Computed values

compound & symmetry & functional & formation enthalpy [eV atom⁻¹] \\
\hline
CsKSn2O3 & R-3m & HSE & -1.38 \\